First-principles data

GaCd₂CuO₄ (I-42m) by MACE-MPA-0 (machine-learned potential) -> formation enthalpy -1.25 eV/atom
Al₃Ga₂P₃As₂ (Imm2) by LDA (remark: doubtful: it includes the strain energy of another functional's geometry) -> formation enthalpy -0.46 eV/atom